According to SG4, Si substituting for Ga (next to 12 Ga) in AgGa7 in Fm-3m (1 in 28) (remark: doubtful) has an electronic density of states near the Fermi level (within about 0.4 eV) of 0.390 states/eV per atom. According to GGA-PBEsol, a slab model of the (101) surface of Sc2ZrGa2 (about 12 Å thick (on the ordered crystal's own axes), with Al for the outermost Ga) has an average nearest-neighbor distance of 2.749 angstrom, a separation of the outermost nuclei along the surface normal of 11.47 angstrom and a dNN between a substituted site and the rest of the film of 2.581 angstrom.